formula; space group; system; functional; result
hexagonal TaB2; -; V(Ta)^{0}, 24 atoms per supercell; DFT-r2SCAN; N(E) within ~0.4 eV of EF 0.212 states/eV per atom
Al2InGa5As8; Cm; -; DFT-PBE; "harmonic average of the effective mass of holes over crystal directions 0.075 m_e; alloy formation enthalpy from the Cm parent compounds In3Ga5As8 and Al3Ga5As8 2.039 meV per atom"